Computed values

[PBEsol+D3(BJ)+SOC] In1 Rb2 Sr1 (P4/mmm) (remark: doubtful): average DOS within approximately ±0.2 eV of the Fermi level = 1.250 states/eV per atom, Fermi velocity averaged over the Fermi surface = 2.386 10⁵ m/s
[HSE12] Fe3 Si2 W1 (P4/mmm), uniaxial strain ∥ [100]: +0.75%: average DOS within approximately ±0.2 eV of the Fermi level = 0.238 states/eV per atom, strain energy = 0.801 meV per atom, uniaxial stress (tension positive) = 3.470 GPa
[HSE06] Ag3 Ga1 (Pm-3m), ε_biax = -1.6% in the (111) plane: average DOS within approximately ±0.2 eV of the Fermi level = 0.274 states/eV per atom, Fermi velocity averaged over the Fermi surface = 12.93 10⁵ m/s, strain energy = 4.913 meV per atom, mean in-plane stress (negative in compression) = -2.982 GPa
[MS2] Mo7 Ta1 (I4/mmm): average DOS within approximately ±0.2 eV of the Fermi level = 0.533 states/eV per atom